amorphous (Al₂O₃)₀.₅₄₈(SiO₂)₀.₄₁₃(B₂O₃)₀.₀₄
functional: r²SCAN+rVV10
remark: a learned potential made the glass
electronic dielectric constant: 2.59
static dielectric constant: 6.61